[MACE-MPA-0 (machine-learned potential)] Li2PbGeCl6 in R3: heat of formation = -1.41 eV per atom
[GGA-PBEsol] Cu2Al2SeSTe2 in C2, uniaxial strain ∥ [010]: +3%, transverse dimensions constant: calculated lowest direct band-gap energy E_dir = 0.639 eV
[r²SCAN] TaTiSi2C4 in P3m1: V/N = 12.0 Å³ per atom
[optB86b-vdW] K2CaHfS4 in P2/m: heat of formation = -1.84 eV per atom
[PET-OMat-S (machine-learned potential)] Li2RhO2F in P-3m1: frequency of the lowest Γ-point optical mode (negative values denote imaginary frequencies) = 107.1 cm^-1
[GGA-PBEsol] Al4PAs3 in Amm2: V/N = 22.3 Å³ per atom
[HSE] CdBiO2I in I4mm (remark: without LO-TO splitting): maximum zone-center phonon frequency (no LO-TO splitting) = 452 cm^-1
[HSE] IrBiP in P21/c: calculated energy band gap = 0.53 eV